Calculated properties

r²SCAN+U shifted to the HSE06 gap gives Co3MnO8 in P63mc a refractive index at 589 nm (across c) of 3.30 and a refractive index at 589 nm (along c) of 3.12.
r2SCAN gives monoclinic potassium hexafluoroyttrate a mean electron effective mass of 0.59 m_e.
r2SCAN gives Sr3Pd3Cu2 in Cmcm, #63 a wavelength (dip in reflectance) of 400 nm and a reflectance (dip in reflectance) of 40 %.
r2SCAN gives VCoNiPt in Pmmm, #47 a site moments (V) of 1.57 μB, a site moments (Co) of -1.48 μB, a site moments (Ni) of -0.28 μB and a site moments (Pt) of -0.09 μB.
r²SCAN+rVV10 gives K2Sm2PaSe6 in C2/m a nearest neighbours (Pa–Se) of 2.87 Å, a nearest neighbours (Sm–Se) of 2.92 Å and a nearest neighbours (K–Se) of 3.30 Å.
r2SCAN gives La2Ir2In in C2/c, #15 an interband ε2 (0.5 eV) of 59, an interband ε2 (0.75 eV) of 36, an interband ε2 (1 eV) of 31, an interband ε2 (1.25 eV) of 28, an interband ε2 (1.5 eV) of 25 and an interband ε2 (2 eV) of 18.
r2SCAN predicts that Nb4SnGeC2 in P-6m2, #187 has a states at Fermi level with spin-orbit coupling of 0.48 per eV per atom.
r2SCAN gives CaScHfPt2 in I-4m2, #119 a colour CIELAB (L*) of 72, a colour CIELAB (a*) of -4, a colour CIELAB (b*) of 7 and a colour CIELAB (C*) of 8.
r2SCAN predicts that Hf3Zr3CrBi2 in P-62m, #189 has a sizes of spin moments (with spin-orbit coupling, Cr) of 2.53 μB and a net spin moment (with spin-orbit coupling) of 2.64 μB per formula unit.
r2SCAN predicts that Y2IrGa3 in Cm, #8 has a unscreened plasma energy of free electrons of 3.86 eV, a least unscreened plasma energy over polarisations of 3.26 eV, a lowest plasmon of 14.67 eV, a plasmonic quality −ε1/ε2 at 633 nm of 0.01, a sunlight absorbed by an opaque piece of 44 % and a daylight through a 10 nm film of 27 %.
r2SCAN gives Sr3Pd2P3 in Cmcm, #63 a mean interband ε2 from 800 to 2500 nm of 5.2.
r2SCAN gives Sr2Zn5Ga3 in P-4m2, #115 (remark: metallic, and in good metals electrons carry most of the heat) a bulk over shear modulus of 2.01, a longitudinal sound speed of 4.06 km/s, a transverse sound speed of 2.22 km/s, a mean sound speed of 2.47 km/s, a Debye temperature of 271 K and a minimum lattice thermal conductivity of 0.64 W/(m K).